{"formula": "BaSrHgSb2", "sg": "Cmc21", "xc": "GLLB-SC", "calculated smallest direct gap [eV]": 0.443}
{"formula": "LiLaOS", "sg": "P4/nmm", "xc": "HSE06", "calculated smallest direct gap [eV]": 4.195}
{"formula": "SrThBr6", "sg": "R-3", "case": "biaxially strained by -2% in the (0001) plane", "xc": "B1WC", "calculated smallest direct gap [eV]": 5.541}
{"formula": "K2ZnPbO4", "sg": "P2/m", "xc": "HISS+SOC", "calculated smallest direct gap [eV]": 3.782, "hole mass (harmonic mean over directions) [m_e]": 1.284, "shear modulus (Hill average) [GPa]": 43.92, "Young's modulus (Hill average) [GPa]": 115.0, "Poisson's ratio (Hill average)": 0.309, "longitudinal speed of sound in a polycrystal [km/s]": 5.069}
{"formula": "ordered Mg0.5Zn0.5I", "sg": "P63/mmc", "case": "constrained to the MgHgI2 lattice", "xc": "DD-r2SCANH", "calculated smallest direct gap [eV]": 3.858}
{"formula": "Ba2Mg2As2O", "sg": "P63/mmc", "xc": "r2SCAN", "calculated smallest direct gap [eV]": 1.781}
{"formula": "MgHg2Cd2S5", "sg": "Imm2", "xc": "GW (G0W0@PBEsol)", "calculated smallest direct gap [eV]": 1.193}
{"formula": "Hf2N2S", "sg": "P63/mmc", "xc": "TASK", "calculated smallest direct gap [eV]": 2.839}
{"formula": "ordered Mg0.5Zn0.5Se", "sg": "R3m", "xc": "HSE06", "calculated smallest direct gap [eV]": 2.743}
{"formula": "Zr3GeO8", "sg": "P-43m", "case": "constrained to the Zr3SnO8 lattice", "xc": "evGW0@r2SCAN", "calculated smallest direct gap [eV]": 5.805}
{"formula": "NaBaAs", "sg": "P4/nmm", "xc": "HSE06", "calculated smallest direct gap [eV]": 1.205}
{"formula": "Sr2GaBiO6", "sg": "C2/m", "case": "constrained to the Sr2AuBiO6 lattice", "xc": "HSE06", "calculated smallest direct gap [eV]": 1.943}